Task: estimate the PBE result for ScAg2 (I4/mmm).
Answer: DOS near E_F (about ±0.2 eV) 0.416 states/eV per atom, average v_F 5.059 10⁵ m/s, direction-averaged ω_p 4.287 eV, basal-plane Drude plasma energy ħω_p 4.357 eV, unscreened plasma frequency along c 4.145 eV and ⟨ρλ⟩ (orientational average) 16.26 10⁻¹⁶ Ω m²

Q: What does PBE give for CuBiOTe (P4/nmm) (uniaxial strain ε = +3% along [001])?
A: The atomic volume is 20.4 Å³ per atom.

Task: estimate the r2SCAN+rVV10 result for ordered NbAs0.25P0.75 (Pmm2) (remark: doubtful: it includes the strain energy of another functional's geometry).
Answer: formation enthalpy -1.00 eV per atom

Q: What does PET-MAD-S 1.6 (machine-learned potential) give for LiAlPI (P6_3mc) (under biaxial strain of -2% in the (0001) plane)?
A: The atomic volume is 25.7 Å³ per atom.